Computed values

crystal; case; method; remark; surface energy σ (mean of both faces, relative to the crystal and free H2O at 0 K) [J/m2]; E_ads per H2O on the clean slab (negative if exothermic) [eV]
unsupported 8-cation-layer (110) slab cleaved from ferroelectric o-Hf0.5Zr0.5O2 (Pca21); c as the polar axis, Hf layers alternating with Zr layers, each surface carrying 1 adsorbed H2O per 37 Å²; r²SCAN+rVV10; this method missed its lab check; 0.98; -2.250